When wurtzite Al₀.₆₇Sc₀.₃₃N with 2.08% Ca and 2.08% Si on the cation sublattice (stress-free, one quasi-random Al30Sc16SiCaN48 cell, lowest unconstrained path found for polarization reversal in 48 formula units) is calculated with HSE06 on r2SCAN+rVV10 geometries, the calculated Eg (at the transition state) is 4.10 eV.
When Si₂Cl₆(ads) → 2 SiCl₃(ads) on NbSi₂(101̄2) (Si-terminated) with a preadsorbed Si coverage of 13.7 nm⁻² (1.53 nm² cell) is calculated with RPBE//rev-vdW-DF2 (remark: the layer has a lower arrangement that the search missed; the clean surface's value is doubtful; DFT didn't follow the whole path; it binds differently on the clean surface), the ETS(covered) − ETS(clean), both relative to the gas phase is 0.26 eV.
When N on O's site next to N on O's site in α-quartz GeO2 (space group P3121) (charge -1, spin 1/2, about C1 symmetry, nucleus: Ge with 3 O at 1.74 to 1.77 Å and 1 N at 1.81 Å, 1.81 Å from the atom with the most spin) is calculated with HSE06 (remark: this charge is never the stable one), the ⁷³Ge quadrupolar coupling constant is 31.0 MHz, the ηQ is 0.71, the integrated spin magnetization in the atom's Voronoi volume is -0.003 electrons, the net s-electron spin within the atom's projector augmented-wave sphere is -0.007 electrons, the l = 1 component of the spin population in the atom's PAW sphere is -0.009 electrons and the atomic d spin population ρd (PAW sphere) is 0.007 electrons.
We ran HSE06 ΔSCF on r2SCAN geometries on a metal with a share of the trapped electrons at an O vacancy (charge 0) in amorphous In-Ga oxide (In:Ga = 1:5) (remark: not checked against measurements; a learned potential made the glass; some sites include a lasting rearrangement of the glass) and found that its average In 3d binding energy shift for 11 sites occupied by In, with respect to the In average in the defect-free film is -0.39 eV, its minimum In 3d core-level shift (CLS) across 11 In sites, referenced to the mean In binding energy in the defect-free film is -0.75 eV, its In 3d binding energy minus its mean over In atoms in the defect-free film, highest of 11 sites where the atom in question is In is 0.01 eV, its 1σ spread of the In 3d core-level binding-energy shift over 11 sites where that atom is In is 0.26 eV, its site-averaged In 3d CLS in 4-fold oxygen coordination (7 sites, site BE minus mean In BE in the defect-free film) is -0.38 eV and its site-averaged In 3d CLS in 5-fold oxygen coordination (3 sites, site BE minus mean In BE in the defect-free film) is -0.55 eV.